DFT results

| Crystal | Space group | System | Method | Remark | Result |
|---|---|---|---|---|---|
| rutile TiO₂ | - | gold diffusing interstitially, q = +3 | HSE06 | The test that the top is a first-order saddle didn't settle; this method missed its lab check | activation energy for migration along [0 0 1] 0.93 eV |
| fluorite-type CaF₂ | Fm3̄m | chromium diffusing interstitially, q = +1, unpaired electrons: 5 | HSE06 | r2SCAN's barrier changed by -0.31 eV from the smaller supercell to the larger, so it may not be converged in the cell's size | energy barrier for three-dimensional migration 1.61 eV |
| 3C-SiC | - | fluorine diffusing interstitially, q = -1 | r2SCAN | At the lowest form or the saddle a carrier is only weakly bound, and spreads over much of the supercell; At the highest saddle the closed shell isn't the lowest electronic state; this method missed its lab check | migration barrier in all three dimensions 2.77 eV |
| AlAs | - | antimony diffusing interstitially, q = -1 | r2SCAN | In r2SCAN a form with the displaced host atom further from the guest, or the host further rearranged, lies up to 0.6 eV below the lowest compact form | migration barrier in all three dimensions 0.70 eV |
| monoclinic ZrO₂ | - | Vac_Zr-mediated Hf_Zr diffusion, q = -4 | RPA+ on HSE06's orbitals | this method missed its lab check | activation energy for migration along [0 0 1] 2.94 eV |
| GaN | - | phosphorus diffusing interstitially, q = -1 | HSE06 | In r2SCAN a form with the displaced host atom further from the guest, or the host further rearranged, lies up to 0.5 eV below the lowest compact form | migration energy barrier E_m parallel to the (0 0 1) plane 1.66 eV |
| Ge | - | argon diffusing interstitially, q = 0 | RPA+ on r2SCAN's orbitals | - | migration barrier in all three dimensions 1.30 eV |
| monoclinic HfO₂ | P2₁/c | palladium diffusing interstitially, q = 0 | r2SCAN | - | migration energy barrier E_m parallel to the (1 0 0) plane 2.50 eV; 3D migration energy E_m (upper bound) 2.83 eV |
| hexagonal La₂O₃ | P3̄m1 | tungsten diffusing interstitially, q = +6 | HSE06 | - | migration energy barrier E_m parallel to the (0 0 1) plane 1.75 eV |
| ordered zinc-blende Si₀.₅Ge₀.₅ | F4̄3m | manganese diffusing interstitially, q = +1, unpaired electrons: 4 | r2SCAN | - | energy barrier for three-dimensional migration 0.51 eV |
| InP | - | calcium diffusing interstitially, q = +2 | r2SCAN | - | energy barrier for three-dimensional migration 1.35 eV |
| GaP | - | Cr migration by the interstitial mechanism, zinc-blende, charge +1, unpaired electrons: 5 | RPA+ on r2SCAN's orbitals | - | migration barrier in all three dimensions 0.75 eV |
| ZnO | - | Vac_Zn-mediated Ca_Zn diffusion, q = -2 | HSE06 | - | migration energy barrier E_m parallel to the (0 0 1) plane 1.22 eV; highest TS energy among impurity hops 0.36 eV |
| Si | - | cobalt diffusing interstitially, q = +1, unpaired electrons: 2 | HSE06 | - | migration barrier in all three dimensions 0.70 eV |
| InGaZnO4 | P2/m | Sn migration by the interstitial mechanism, ordered crystalline, charge +2 | r2SCAN | r2SCAN's barrier changed by -0.48 eV from the smaller supercell to the larger, so it may not be converged in the cell's size; In r2SCAN a form with the displaced host atom further from the guest, or the host further rearranged, lies up to 0.3 eV below the lowest compact form | migration barrier E_m in the [0 1 0] direction 1.52 eV; upper bound on the migration barrier in the (0 0 1) plane 1.56 eV; 3D migration energy E_m (upper bound) 1.98 eV |
| UCs₂O₄ | I4/mmm | oxygen diffusing interstitially, path: the easiest | r2SCAN on a learned potential's paths | - | migration barrier 1.49 eV |
| 6H-ZnBa₃Sb₂O₉ | - | zinc vacancy migration, ion charge: 2, path: the easiest | r2SCAN on a learned potential's paths | - | migration barrier 4.62 eV |
| PbSn3Te4 | Pm-3m | Sn migration by the vacancy mechanism, charge: 2, path: the easiest | r2SCAN+rVV10 on a learned potential's paths | - | migration barrier 1.33 eV |
| Ba2ZnO3 | C2/c | O migration by the vacancy mechanism, charge: -2, path: the easiest | HSE06 on a learned potential's paths | - | migration barrier 0.55 eV |
| rutile SnO₂ | - | oxygen vacancy migration, q = +2 | HSE06 | not checked against measurements | 2NN hop barrier (d = 2.92 Å) 1.40 eV |
| θ-Al₂O₃ | C2/m | sulfur diffusing interstitially, q = 0 | r2SCAN | - | migration barrier E_m in the [0 1 0] direction 0.08 eV; upper bound on the migration barrier in the (2 0 1̄) plane 2.51 eV; 3D migration energy E_m (upper bound) 3.01 eV |
| α-quartz GeO₂ | P3₁21 | boron diffusing interstitially, q = +1 | r2SCAN | - | energy barrier for three-dimensional migration 2.80 eV |
| antiperovskite InSc₃N | Pm3̄m | nitrogen diffusing interstitially, path: the easiest | r2SCAN on a learned potential's paths | - | migration barrier 2.09 eV |
| MoS2 | - | O migration by the vacancy mechanism, bulk 2H, on S's site, paired with a vacancy of S, charge 0 | RPA+ on HSE06's orbitals | At the highest saddle the closed shell isn't the lowest electronic state; If the spin changes on the way, to 2 unpaired electrons, the barrier in r2SCAN could be as low as 2.74 eV; If the spin changes on the way, to 2 unpaired electrons, the barrier in HSE06 could be as low as 2.54 eV; The program warned of gap_may_close; this method missed its lab check | energy barrier for diffusion within the (0 0 1) plane 2.92 eV |
| Ga2O3 | - | Sn migration by the vacancy mechanism, β-phase, on Ga's site, paired with a vacancy of Ga, charge -2 | HSE06 | r2SCAN's barrier changed by -0.33 eV from the smaller supercell to the larger, so it may not be converged in the cell's size; r2SCAN's value in the smaller cell, where this and the later corrections are taken, differs from the larger cell's by 0.33 eV; this method missed its lab check | activation energy for migration along [0 1 0] 2.91 eV |
| bixbyite In₂O₃ | Ia3̄ | Vac_O-mediated S_O diffusion, q = +2 | r2SCAN | - | energy barrier for three-dimensional migration 2.41 eV; highest TS energy among impurity hops 2.29 eV |
| zinc-blende ZnS | - | aluminum diffusing interstitially, q = +1 | r2SCAN | this method missed its lab check | migration barrier in all three dimensions 0.95 eV |
| Ir | - | Vac_Ir-mediated Pt_Ir diffusion | r2SCAN | - | energy barrier for three-dimensional migration 2.69 eV; highest TS energy among impurity hops 2.03 eV; diffusion activation energy 4.12 eV; vacancy formation energy E_f 1.58 eV; impurity-vacancy binding energy (positive for attraction) 0.16 eV |
| garnet Al₅Y₃O₁₂ | - | nickel diffusing interstitially, q = +2, unpaired electrons: 2 | RPA+ on r2SCAN's orbitals | this method missed its lab check | migration barrier in all three dimensions 0.84 eV |
| MgO | - | iron diffusing interstitially, q = 0, unpaired electrons: 2 | r2SCAN | - | energy barrier for three-dimensional migration 0.09 eV |
| zinc-blende BN | F4̄3m | argon diffusing interstitially, q = 0 | HSE06 | - | energy barrier for three-dimensional migration 1.26 eV |
| C54 TiSi₂ | Fddd | Vac_Si-mediated B_Si diffusion | r2SCAN | - | migration barrier E_m in the [1 1 0] direction 0.91 eV; 3D migration energy E_m (upper bound) 1.02 eV |